First-principles data

| Formula | Space group | System | Functional | Remark | Result |
|---|---|---|---|---|---|
| cubic Laves phase PuIr2 | - | substitutional tungsten impurity at the plutonium site, substitution level 1/8 | r2SCAN meta-GGA | - | electronic density of states near the Fermi level (within about 0.4 eV) 1.410 states/eV per atom; near-E_F spin polarization 53.15 %; net spin magnetisation per cell 33.83 μB; largest atomic spin magnetic moment 5.010 μB |
| Ga2MnWO8 | Cmmm | - | r2SCAN meta-GGA | - | unit-cell edge length a 6.316 Å; length of lattice vector b 6.634 Å; lattice parameter c 5.831 Å; mass per unit volume 6.881 g/cc; average nearest-neighbor distance 1.901 Å; shortest interatomic distance d_min 1.871 Å |
| LaYSb | P4/nmm | - | r2SCAN meta-GGA | - | unit-cell edge length a 4.618 Å; lattice parameter c 8.846 Å; mass per unit volume 6.155 g/cc; average nearest-neighbor distance 3.303 Å; Sb–neighbour distance averaged over the 9 closest atoms 3.329 Å |
| La2NBi | - | (100) film, about 7 Å thick, with In for the outermost La | HSE06 hybrid DFT | - | electron work function 3.56 eV |
| tetragonal ordered AlAs0.25Sb0.75 | I-42m | substitutional tin impurity at the aluminum site (site 1 of 2), substitution level 1/16 | HSE06 hybrid DFT | - | energy of substitution 1.51 eV |
| Sc2InS | - | (11-20) film, about 9 Å thick (on the ordered crystal's own axes) | DFT-LDA | - | electron work function 2.85 eV |
| monoclinic Ti2Ni3Si4 | P21/c | - | DFT-LDA | - | electronic density of states near the Fermi level (within about 0.4 eV) 0.475 states/eV per atom |
| Rb5ClI4 | Immm | - | rMS-RPBEl | - | electron effective mass 0.39 m0 |
| rhombohedral NbBSe | R-3m | 2D sheet, 2-layer | r²SCAN+D3(BJ) | - | energy of cleavage 0.48 J m⁻² |
| rhombohedral Ge2Bi2S2Te3 | R3m | substitutional phosphorus impurity at the sulfur site (next to 3 Bi), substitution level 1/8 | rVV10 | doubtful: the moment doesn't fit the electron count, so bands are partly filled on this k-mesh | net spin magnetisation per cell 0.775 μB; largest atomic spin magnetic moment 0.138 μB |
| monoclinic MgCrO4 | C2/m | neutral magnesium monovacancy (site 2 of 2), supercell of 24 atoms | HSE03 | - | computed energy of the lowest unoccupied state relative to the highest occupied state 1.376 eV; net spin magnetisation per cell 2 μB; largest atomic spin magnetic moment 0.709 μB |
| monoclinic CdGa2GeO6 | C2/c | - | DFT (PBEsol) | - | Hill shear modulus 36.82 GPa; polycrystalline Young's modulus (Hill) 98.36 GPa; polycrystalline Poisson's ratio ν (Hill average) 0.336; polycrystalline longitudinal sound velocity 5.225 km/s; polycrystalline shear wave velocity 2.598 km/s |
| monoclinic Li2YBiTe4 | P2/m | neutral yttrium monovacancy, 32-atom simulation cell, with respect to the elemental phases | PET-OMat-S (machine-learned potential) | - | energy of formation 5.90 eV |
| Hf4RhCu | P4/mmm | Ag substituting for Cu, 1 in 4 | MACE-MPA-0 (machine-learned potential) | - | energy of substitution 0.33 eV |
| tetragonal RuRhNi2 | I-4m2 | - | PET-OMat-S (machine-learned potential) | - | Hill shear modulus 107.5 GPa; polycrystalline Young's modulus (Hill) 280.8 GPa; c11 315.6 GPa; c12 210.8 GPa; c13 187.2 GPa; c33 366.0 GPa |
| tetragonal YRuSi(100) surface | P4/nmm | slab thickness = 18.7 Å | DFT (PBEsol) | - | surface energy per unit area 1.88 J m⁻² |
| Sn3Si3N8 | P-6 | Bi substituting for Si, 1 in 6 | HSE06 hybrid DFT | - | computed energy of the lowest unoccupied state relative to the highest occupied state 0.000 eV |
| monoclinic RaCuB2O5 | C2 | neutral boron monovacancy, supercell of 27 atoms | HSE06 hybrid DFT | doubtful | computed widest DOS gap near the Fermi level E_F 1.956 eV |
| monoclinic InBiS2(100) surface | P21/m | slab thickness = 12.5 Å | DFT-LDA | doubtful: it includes the strain energy of another functional's geometry | surface energy per unit area 0.37 J m⁻² |
| orthorhombic HfIrCoIn | Imm2 | - | r2SCAN meta-GGA | - | polycrystalline longitudinal sound velocity 4.524 km/s; polycrystalline shear wave velocity 2.363 km/s; Θ_D (elastic) 310.6 K |
| tetragonal Ba3InS4Cl | I4/mcm | neutral lithium interstitial, supercell of 36 atoms | HSE06 hybrid DFT | - | computed widest DOS gap near the Fermi level E_F 2.363 eV; computed energy of the lowest unoccupied state relative to the highest occupied state 0.947 eV; net spin magnetisation per cell 1 μB; largest atomic spin magnetic moment 0.156 μB |
| Ca5Ir3O12 | P-62m | Mg substituting for Ca (7-fold site), 1 in 10 | HSE06 hybrid DFT | - | electronic density of states near the Fermi level (within about 0.4 eV) 0.298 states/eV per atom |
| CsTl2NbTe4 | I-42m | (100) surface, 20.5 Å film | DFT (PBEsol) | - | ionisation energy 5.17 eV |
| cubic ordered Ba0.5Sr0.25Ca0.25 | F-43m | substitutional zirconium impurity at the calcium site, substitution level 1/8 | vdW-DF3-opt2 | - | electronic density of states near the Fermi level (within about 0.4 eV) 1.544 states/eV per atom |